Q: What does DFT (PBEsol) give for Co2Zn2Si (P-3m1) (on the lattice of Co2Al2Si)?
A: The basal-plane ρ<sub>e</sub>-ph at 300 K is 11.42 uOhm cm, the phonon-induced electrical resistivity in the c direction at 300 K is 26.41 uOhm cm, the electron-phonon coupling constant λ is 0.209 and the electron MFP at 300 K is 9.279 nm.

Q: What does DFT (r2SCAN) give for La3CuAl3Si2 (P-62m)?
A: The basal-plane ρ<sub>e</sub>-ph at 300 K is 104.5 uOhm cm, the phonon-induced electrical resistivity in the c direction at 300 K is 146.9 uOhm cm, the electron-phonon coupling constant λ is 0.871 and the electron MFP at 300 K is 2.590 nm.